{"formula": "La₃Au₄Ge₄", "sg": "C2/m, monoclinic", "xc": "r2SCAN", "mean Bader charge on lanthanum atoms [e]": 1.63, "mean Bader charge on gold atoms [e]": -0.93, "mean Bader charge on germanium atoms [e]": -0.29}
{"formula": "Mn2Fe", "sg": "Cm", "xc": "r2SCAN", "volume scaling exponent of the magnetic moment": 0.85, "bulk modulus B [GPa]": 95.3}
{"formula": "PuSe₂", "sg": "P4/nmm, tetragonal", "xc": "r2SCAN", "saturation magnetic polarisation Js [T]": 0.81, "spin polarization P at the Fermi energy [%]": 78}
{"formula": "CaV₂B₆", "sg": "Immm, orthorhombic", "xc": "r2SCAN", "interband contribution to ε2 at 3 eV": 12, "interband contribution to ε2 at 5 eV": 6.7}
{"formula": "BaSr₂In₃", "sg": "P4/mmm, tetragonal", "xc": "r2SCAN", "remark": "metallic, and in good metals electrons carry most of the heat", "Pugh's ratio B/G": 1.63, "speed of sound (longitudinal) [km/s]": 3.19, "speed of sound (transverse waves) [km/s]": 1.85, "mean sound speed [km/s]": 2.05, "Debye temperature [K]": 187, "κ_min [W/m-K]": 0.36}
{"formula": "LaY₄P₅", "sg": "Immm, orthorhombic", "xc": "r2SCAN", "⟨V_Bader⟩(La) [Å3]": 20.9, "⟨V_Bader⟩(Y) [Å3]": 15.3, "⟨V_Bader⟩(P) [Å3]": 31.5}
{"formula": "PbEuI₄", "sg": "P2/m, monoclinic", "xc": "r2SCAN+rVV10", "in-plane hole effective mass m*h,∥ [m₀]": 20, "DOS effective mass m*_DOS (holes) [m₀]": 17, "effective density of states at the valence band edge at 300 K [cm⁻³]": 1.8e+21, "spacing between the uppermost valence band and the next one of like spin [eV]": 0.00, "energy separation between the spin-up and spin-down valence-band maxima [eV]": 2.38}
{"formula": "Zr₅Co₄", "sg": "C2/m, monoclinic", "xc": "r2SCAN", "plasma energy ħω_p [eV]": 2.61, "rms band velocity at the Fermi level [×10⁵ m/s]": 2.10, "product of resistivity and mean free path [×10⁻¹⁶ Ω m²]": 16.7, "plasma frequency along the direction where it is lowest [eV]": 2.22, "ωp,max [eV]": 3.12, "ρλ product along the best axis [×10⁻¹⁶ Ω m²]": 12.1}
{"formula": "MgNi₂", "sg": "P6₃/mmc, hexagonal", "xc": "r2SCAN", "nearest-neighbour spacing d(Ni–Ni) [angstrom]": 2.35, "first-neighbor distance r(Mg–Ni) [angstrom]": 2.79}
{"formula": "Rb₃Sc₂TiTe₆", "sg": "C2/m, monoclinic", "xc": "r2SCAN+rVV10", "E_hull [meV per atom]": 18, "cohesive energy [eV/atom]": 3.89, "ρ_calc [g/cm^3]": 4.86}
{"formula": "Ba₂Fe₂P₂N", "sg": "C2/m, monoclinic", "xc": "r2SCAN", "E_hull [meV per atom]": 0.0, "cohesive energy [eV/atom]": 4.47, "ρ_calc [g/cm^3]": 5.31}
{"formula": "C6H16N6O10Zn", "sg": "C2/c", "xc": "r2SCAN+rVV10", "VB1–VB2 splitting [eV]": 0.00}